bare Si(100), with buckled dimers (p(2×2)), one impact of a neutral 50 eV Ar atom, incident at 30° from the normal, on a line that passes 0.69 Å from Si at the top and 1.27 Å from Si 1.4 Å below the top, slab at 0 K, at the moment of the greatest force on the projectile; r²SCAN (remark: not checked against measurements; one trajectory, not a mean); potential energy (relative to the slab at rest and the projectile far away) 17.09 eV